Calculations on the reaction O-[C3H9Si]* + HfCl4 → O-HfCl3* + [C3H9Si]Cl at a full inhibitor layer of (dimethylamino)trimethylsilane (bound by SiMe3(NMe2) + H* → SiC3H9* + C2H7N; 2.8 per nm²), less one molecule per cell, on OH-terminated wz-CoO(0001), 5.7 bridge-bonded OH per nm², a model for cobalt's native oxide (supercell area 1.40 nm², p_gas = 10 Pa) with transition-state theory on optB88-vdW//r2SCAN+rVV10 (remark: not checked against measurements; a higher saddle may lie on the way; from a constrained structure, not a true saddle; this method nearly closes the oxide's gap; with estimated vibrations) yield a log10 of the site-normalized net reaction rate in s⁻¹ at 150 °C, with competing channels neglected of -14.0, a log10 of the site-normalized net reaction rate in s⁻¹ at 250 °C, with competing channels neglected of -8.8 and a log10 of the site-normalized net reaction rate in s⁻¹ at 350 °C, with competing channels neglected of -5.3.
With rev-vdW-DF2//r2SCAN+rVV10, we obtain for tris(cyclopentadienyl)lanthanum adsorbed on a full inhibitor layer of (dimethylamino)trimethylsilane (bound by SiMe3(NMe2) + H* → SiC3H9* + C2H7N; 2.8 per nm²), less one molecule per cell, on amorphous SiO2 with 4.1 OH per nm² (1.45 nm² cell) (remark: not checked against measurements; one patch of a glass that a learned potential made; the slab has a lower form) a non-dissociative adsorption energy (negative if bound) of -0.84 eV.
Calculations on tetrakis(dimethylamido)hafnium adsorbed on a full inhibitor layer of phenylphosphonic acid (bound by PhPO3H2 → PC6H6O3* + ½ H2; 2.0 per nm²) on clean tungsten (110) surface (supercell area 1.48 nm², p_gas = 10 Pa) with transition-state theory on rev-vdW-DF2//r2SCAN+rVV10 (remark: not checked against measurements; with estimated vibrations) yield a log10 of the equilibrium site occupancy (fraction of sites) by the intact molecule at 250 °C, neglecting reactions of -8.1.
With rev-vdW-DF2//r2SCAN+rVV10, we obtain for the reaction [C4H9S]* + MoO2Cl2 → Cl* + [C4H9S]MoO2Cl at a full inhibitor layer of butanethiol (bound by BuSH + OH* → C4H9S* + H2O; 3.8 per nm²) on hydroxylated monoclinic HfO2(-111), with 2.3 terminal OH and 2.3 bridging OH per nm² (1.31 nm² cell) (remark: not checked against measurements) an overall reaction energy, separated reactants to separated products of 0.41 eV.
Calculations on tris(acetylacetonato)rhodium adsorbed on TiN(100) (clean surface) (supercell area 1.78 nm², p_gas = 10 Pa) with transition-state theory on optB88-vdW//r2SCAN+rVV10 (remark: not checked against measurements; crowded by its periodic images; the adsorbed molecule has a nearly broken bond) yield a log10 of the equilibrium site occupancy (fraction of sites) by the intact molecule at 250 °C, neglecting reactions of 0.0.
With optB88-vdW//r2SCAN+rVV10, we obtain for the reaction Ru(tmm)(CO)3 → Ru(tmm)(CO)2* + CO (Ru(tmm)(CO)3 = tricarbonyl(trimethylenemethane)ruthenium) at a full inhibitor layer of pyridine (bound by pyridine → pyridine*; 1.9 per nm²), less one molecule per cell, on disordered RuO2 layer on Ru(0001), with 3.8 OH per nm² (a model of ruthenium's native oxide) (1.57 nm² cell) (remark: not checked against measurements; from a constrained structure, not a true saddle; its electronic state is in doubt; one patch of a glass that a learned potential made; the products lie above the transition state) a TS energy relative to separated reactants of -0.15 eV and a ΔE_TS, inhibited minus uninhibited surface, each at its best site of -0.44 eV.
With r2SCAN+rVV10, we obtain for the reaction SiH2(NEt2)2 → C8H21N2Si* + H* (by C-H scission; SiH2(NEt2)2 = bis(diethylamino)silane) at a full inhibitor layer of butanethiol (bound by BuSH → C4H9S* + ½ H2; 5.7 per nm²), less one molecule per cell, on clean ruthenium (0001) surface (1.57 nm² of surface per supercell) (remark: an unconfirmed saddle) a q_B(reacting Ru, TS) from Bader charge analysis of 0.14 e, a q_B(reacting C, TS) from Bader charge analysis of -0.17 e and a q_B(reacting H, TS) from Bader charge analysis of -0.06 e.
Calculations on the reaction Ru(dmpd)2 → C14H21Ru* + H* (by C-H scission; Ru(dmpd)2 = bis(2,4-dimethylpentadienyl)ruthenium) on clean copper (111) surface (supercell area 1.48 nm², p_gas = 10 Pa) with transition-state theory on optB88-vdW//r2SCAN+rVV10 (remark: r2SCAN+rVV10 missed its lab check on sticking probabilities) yield an Arrhenius E_a of the reaction from the adsorbed state at 250 °C of 1.23 eV, a log10[k(250 °C)/s⁻¹] for the adsorbed precursor state reacting of 0.7, a log10 of the reverse rate constant in s⁻¹ at 250 °C of 8.0 and a log10 of the fraction of impinging molecules that react at 250 °C of -7.3.